We ran r2SCAN meta-GGA on Ba2ZnP2 [Ibam] and found that its density is 4.65 g/cm³, its energy above competing phases is -53 meV/atom and its cohesive energy is 3.57 eV/atom.
When NaLiCl2 [I41/amd] is calculated with r2SCAN+rVV10, the density is 2.19 g/cm³, the energy above competing phases is 21 meV/atom and the cohesive energy is 3.46 eV/atom.
When Cs2MgGeBr6 [P63mc] is calculated with r2SCAN+rVV10, the density is 4.25 g/cm³, the energy above competing phases is 23 meV/atom and the cohesive energy is 3.18 eV/atom.
We ran r2SCAN+rVV10 on Mg2SbI [R-3m] and found that its density is 4.14 g/cm³ and its cohesive energy is 2.70 eV/atom.
We ran r2SCAN meta-GGA on Sc3AlO [Pm-3m] and found that its density is 3.54 g/cm³, its energy above competing phases is -39 meV/atom, its cohesive energy is 5.27 eV/atom and its states at Fermi level is 0.64 per eV per atom.
As measured, NaOH (Cmcm) has a density of 2.03 g/cm³ and a cohesive energy of 999.75 kJ/mol (298 K). We ran r2SCAN+rVV10 on orthorhombic NaOH and found that its density is 2.17 g/cm³, its energy above competing phases is 12 meV/atom and its cohesive energy is 3.56 eV/atom.
Experimentally, AgGaSnSe4 (tetragonal) has a density of 5.419 g/cm³ (calculated from X-ray cell). We ran r2SCAN meta-GGA on AgGaSnSe4 [I-4] and found that its density is 5.32 g/cm³ and its cohesive energy is 3.22 eV/atom.
We ran r2SCAN meta-GGA on TlAg5Te4 [I-4m2] (no spin) and found that its density is 7.48 g/cm³, its cohesive energy is 2.65 eV/atom and its states at Fermi level is 0.471 per eV per atom.